bixbyite-type Zr$_{2}$ON$_{2}$ in Ibca, orthorhombic, scandium substituting for zirconium (ScZr) / the study of a defect (r²SCAN, against HSE06's band edges) / formation energy of the defect with the Fermi level at mid-gap, under growth conditions that favour it 1.12 eV
In$_{2}$HfI$_{6}$ in P2$_{1}$/c, monoclinic, hydrogen interstitial ($\mathrm{H_{i}}$) / the study of a defect (r²SCAN+rVV10, against HSE06's band edges) / formation energy of the defect with the Fermi level at mid-gap, under growth conditions that favour it 1.65 eV
vacancy-ordered double perovskite I6Rb2Ti, interstitial H / the study of a defect (r²SCAN+rVV10, against HSE06's band edges) / formation energy of the defect with the Fermi level at mid-gap, under growth conditions that favour it 1.39 eV / H⁺ interstitial formation energy at the valence band edge 0.53 eV
AgCuI$_{2}$ in P-4m2, tetragonal, hydrogen interstitial ($\mathrm{H_{i}}$) / the study of a defect (r²SCAN+rVV10, against HSE06's band edges) / formation energy of the defect with the Fermi level at mid-gap, under growth conditions that favour it 1.53 eV
CaHgO$_{2}$ in R-3m, rhombohedral, hydrogen interstitial ($\mathrm{H_{i}}$) / the study of a defect (r²SCAN+rVV10, against HSE06's band edges) / formation energy of the defect with the Fermi level at mid-gap, under growth conditions that favour it 1.15 eV
PbSiO3 in Pnma, Al on Si's site / the study of a defect (r²SCAN, against HSE06's band edges, with one trapped carrier's self-interaction removed) / formation energy of the defect with the Fermi level at mid-gap, under growth conditions that favour it 0.71 eV
LaCuS$_{2}$ in P2$_{1}$/c, monoclinic, hydrogen interstitial ($\mathrm{H_{i}}$) / the study of a defect (r²SCAN, against HSE06's band edges) / formation energy of the defect with the Fermi level at mid-gap, under growth conditions that favour it 1.65 eV
Ba$_{5}$W$_{2}$O$_{11}$ in Immm, orthorhombic, hydrogen interstitial ($\mathrm{H_{i}}$) / the study of a defect (r²SCAN+rVV10, against HSE06's band edges, with one trapped carrier's self-interaction removed) / formation energy of the defect with the Fermi level at mid-gap, under growth conditions that favour it 0.21 eV
Ag3RhCl6 in R3, interstitial H / the study of a defect (r²SCAN, against HSE06's band edges) / formation energy of the defect with the Fermi level at mid-gap, under growth conditions that favour it 1.29 eV
ZnBeSe$_{2}$ in Pna2$_{1}$, orthorhombic, chlorine substituting for selenium (ClSe) / the study of a defect (r²SCAN+rVV10, against HSE06's band edges) / formation energy of the defect with the Fermi level at mid-gap, under growth conditions that favour it 1.32 eV